First-principles data

We ran r2SCAN meta-GGA on interstitial H in K3Co12Ge2As34 (C2/m) and found that its binding energy of one added H atom is -0.98 eV, its volume that one added H atom takes up is 6.1 Å³ and its change of the cell's net moment with one H atom added is 1.28 μB.
When Mg1 O5 Sr1 V1 (P212121) is calculated with r2SCAN+U, the shear modulus is 43 GPa and the Young's modulus is 105 GPa.
We ran r2SCAN meta-GGA on Ga1 Ge1 Y1 Zn1 (P-3m1) and found that its density is 6.04 g/cm³, its energy above competing phases is 46 meV/atom, its cohesive energy is 3.64 eV/atom and its states at Fermi level is 0.30 per eV per atom.
When chalcopyrite LiAlTe2 (against: water) is calculated with G0W0 from r2SCAN, the computed band gap by G0W0 is 3.74 eV.
We ran r2SCAN meta-GGA on Ga1 Sc4 Te3 (P2/c) and found that its shear modulus is 39 GPa and its Young's modulus is 97 GPa.
When Ba6 O8 Zr1 (Fm-3m) is calculated with r2SCAN meta-GGA, the formation energy is -2.99 eV/atom.
We ran r2SCAN meta-GGA on ScZrCo2Si2 (P21/m) and found that its density is 5.83 g/cm³, its energy above competing phases is -4 meV/atom, its cohesive energy is 5.56 eV/atom and its states at Fermi level is 0.23 per eV per atom.
When the (130) surface of ScNi4Si (Cmmm) (no spin) is calculated with r2SCAN meta-GGA, the surface energy is 2.21 J/m2.
We ran r2SCAN meta-GGA on As1 B1 Hf2 O8 (C2) and found that its formation energy is -2.71 eV/atom.
We ran r2SCAN meta-GGA on Ba3 O4 (P63mc) and found that its bulk modulus is 50 GPa.
When the (001) surface of O1 Te1 Th1 (P4/nmm) is calculated with r2SCAN meta-GGA, the surface energy is 0.06 J/m2.
We ran r2SCAN meta-GGA on As1 Ba1 K3 Sc4 Se7 (Cm) and found that its net magnetic moment is 0.00 μB/atom.